Computed values

Ta2WMo intermetallic (space group #123) was studied in DFT (r2SCAN), where its near-Fermi-level density of states (DOS, window half-width ≈ 0.2 eV) equals 0.717 states/eV per atom, its mean magnitude of the group velocity on the Fermi surface equals 6.450 10⁵ m/s, its Drude plasma energy ħω_p averaged over directions equals 7.781 eV, its Drude plasma frequency for light polarized in the basal plane equals 7.818 eV, its c-axis unscreened plasma energy equals 7.707 eV and its direction-averaged ρλ equals 6.735 10⁻¹⁶ Ω m². Pt4Cu (space group I4/mmm) was studied in WC, where its near-Fermi-level density of states (DOS, window half-width ≈ 0.2 eV) equals 1.507 states/eV per atom. B2 rhodium aluminide (ε_biax = -1% in the (110) plane) was studied in DFT (PBEsol), where its near-Fermi-level density of states (DOS, window half-width ≈ 0.2 eV) equals 0.289 states/eV per atom, its mean magnitude of the group velocity on the Fermi surface equals 5.447 10⁵ m/s, its strain energy equals 3.364 meV atom⁻¹ and its mean biaxial stress (tension positive) equals -4.225 GPa. Within DFT (r2SCAN), the titanium ruthenium silicide TiRuSi (space group #189) is found to have a near-Fermi-level density of states (DOS, window half-width ≈ 0.2 eV) of 0.571 states/eV per atom. Within DFT-LDA, ZrPdGe2 (space group P4/nmm) (remark: doubtful) is found to have a near-Fermi-level density of states (DOS, window half-width ≈ 0.2 eV) of 0.523 states/eV per atom. HfCu4Pt (space group F-43m) was studied in DFT (PBEsol), where its near-Fermi-level density of states (DOS, window half-width ≈ 0.2 eV) equals 0.419 states/eV per atom, its Voigt–Reuss–Hill shear modulus equals 76.09 GPa, its VRH-averaged elastic modulus E equals 202.1 GPa, its stiffness matrix element C11 equals 301.5 GPa, its stiffness matrix element C12 equals 142.7 GPa and its stiffness matrix element C44 equals 73.95 GPa. antiperovskite La3InO (space group Pm-3m) was studied in WC, where its near-Fermi-level density of states (DOS, window half-width ≈ 0.2 eV) equals 0.640 states/eV per atom. PbGe3Si (space group Imm2) (-1.5% uniaxial strain along [010]) was studied in hybrid DFT (HSE06), where its near-Fermi-level density of states (DOS, window half-width ≈ 0.2 eV) equals 0.028 states/eV per atom, its strain energy equals 1.906 meV atom⁻¹ and its tension-positive uniaxial stress equals -1.599 GPa. Within DFT (r2SCAN), SrNi2Zn3 (space group P6/mmm) is found to have a near-Fermi-level density of states (DOS, window half-width ≈ 0.2 eV) of 0.509 states/eV per atom, a Drude plasma energy ħω_p averaged over directions of 5.570 eV, a Drude plasma frequency for light polarized in the basal plane of 4.576 eV, a c-axis unscreened plasma energy of 7.154 eV, a direction-averaged ρλ of 10.24 10⁻¹⁶ Ω m² and a ρλ figure of merit for basal-plane transport of 13.54 10⁻¹⁶ Ω m². Within GAM, delta-Ni2Al3 (shear strain of +2.25% between the [0001] and [11-20] directions) is found to have a near-Fermi-level density of states (DOS, window half-width ≈ 0.2 eV) of 0.295 states/eV per atom, a strain energy of 1.928 meV atom⁻¹ and a σ_shear of 2.034 GPa. Within DFT-LDA, the lanthanum zinc silicide LaZnSi (space group #109) is found to have a near-Fermi-level density of states (DOS, window half-width ≈ 0.2 eV) of 0.752 states/eV per atom. MoRh2Al intermetallic (space group #123) was studied in DFT-LDA, where its near-Fermi-level density of states (DOS, window half-width ≈ 0.2 eV) equals 0.376 states/eV per atom and its mean magnitude of the group velocity on the Fermi surface equals 5.380 10⁵ m/s. Within r²SCAN+SOC, Ti3WPd2 intermetallic (space group #65) (at 3 gigapascals) is found to have a near-Fermi-level density of states (DOS, window half-width ≈ 0.2 eV) of 0.893 states/eV per atom. Within mBEEF, Sn4SiGe3 (space group #25) is found to have a near-Fermi-level density of states (DOS, window half-width ≈ 0.2 eV) of 0.060 states/eV per atom. Within r²SCAN+D3(BJ), CdGaSn2 (space group P4/mmm) (on the lattice of InGaSn2) (remark: doubtful: it relaxed to a cell whose proportions differ from the given one's by over 8%) is found to have a near-Fermi-level density of states (DOS, window half-width ≈ 0.2 eV) of 0.448 states/eV per atom and a mean magnitude of the group velocity on the Fermi surface of 10.72 10⁵ m/s. Hf2N (space group I41/amd) was studied in DFT (PBEsol), where its near-Fermi-level density of states (DOS, window half-width ≈ 0.2 eV) equals 0.416 states/eV per atom, its Drude plasma energy ħω_p averaged over directions equals 3.568 eV, its c-axis unscreened plasma energy equals 3.878 eV, its direction-averaged ρλ equals 17.12 10⁻¹⁶ Ω m², its ρλ figure of merit for basal-plane transport equals 16.81 10⁻¹⁶ Ω m² and its c-axis resistivity scaling figure of merit (ρ_0λ) equals 17.76 10⁻¹⁶ Ω m². TaNi2In (space group Fm-3m) was studied in DFT (r2SCAN), where its near-Fermi-level density of states (DOS, window half-width ≈ 0.2 eV) equals 0.537 states/eV per atom and its mean magnitude of the group velocity on the Fermi surface equals 3.891 10⁵ m/s. Within DFT (PBEsol), Rh2In3 intermetallic (space group #164) (under uniaxial strain of -0.8% in the [0001] direction) is found to have a near-Fermi-level density of states (DOS, window half-width ≈ 0.2 eV) of 0.648 states/eV per atom, a strain energy of 0.749 meV atom⁻¹ and a tension-positive uniaxial stress of -1.686 GPa. Within HSE12s, the titanium gallium carbide Ti2GaC (space group #160) is found to have a near-Fermi-level density of states (DOS, window half-width ≈ 0.2 eV) of 0.220 states/eV per atom and a mean magnitude of the group velocity on the Fermi surface of 5.956 10⁵ m/s. Within DFT (PBEsol), CaAgAl6 (space group P4/mmm) is found to have a near-Fermi-level density of states (DOS, window half-width ≈ 0.2 eV) of 0.219 states/eV per atom, a Voigt–Reuss–Hill shear modulus of 34.52 GPa, a VRH-averaged elastic modulus E of 89.05 GPa, a stiffness matrix element C11 of 107.8 GPa, a stiffness matrix element C12 of 34.29 GPa and a stiffness matrix element C13 of 62.18 GPa. Ti3Au intermetallic (space group #123) (ε_biax = +1% in the (001) plane) was studied in SCAN, where its near-Fermi-level density of states (DOS, window half-width ≈ 0.2 eV) equals 0.980 states/eV per atom and its mean magnitude of the group velocity on the Fermi surface equals 2.104 10⁵ m/s. Co2RuFeZr2Sc2 (space group #107) (ε_biax = +2.4% in the (001) plane) was studied in r²SCAN-L, where its near-Fermi-level density of states (DOS, window half-width ≈ 0.2 eV) equals 0.424 states/eV per atom, its strain energy equals 17.02 meV atom⁻¹ and its mean biaxial stress (tension positive) equals 7.320 GPa. Within hybrid DFT (HSE06), NiIn2 intermetallic (space group #140) (fixed IrIn2 cell) is found to have a near-Fermi-level density of states (DOS, window half-width ≈ 0.2 eV) of 0.409 states/eV per atom. Within mBEEF, the palladium tin fluoride PdSnF6 (space group #148) (ε_biax = +1.5% in the (0001) plane) is found to have a near-Fermi-level density of states (DOS, window half-width ≈ 0.2 eV) of 0.756 states/eV per atom, a strain energy of -0.336 meV atom⁻¹ and a mean biaxial stress (tension positive) of 0.248 GPa.